Calculated properties

## CrIr in Cmmm
HSE03 results
computed band gap: 0.00 eV

## P₂S₇ in P-1, triclinic, chlorine substitutional on sulfur (site 3 of 7), substituted fraction x = 1/28
HSE06+D3 results
computed widest gap near the Fermi level: 1.957 eV
computed gap between filled and empty levels: 1.957 eV
net spin moment of the cell: 1 μB
largest spin moment on one atom: 0.413 μB

## Pb3Sn2HgTe6 in Pm, Ga substituting for Pb (site 2 of 3), 1 in 6
DFT-PBEsol results
density of states within about 0.4 eV of the Fermi level: 0.322 states/eV per atom

## Ag₂Al₂SSe₃ in C2, monoclinic
DFT-r2SCAN results
volume: 23.6 Å³/atom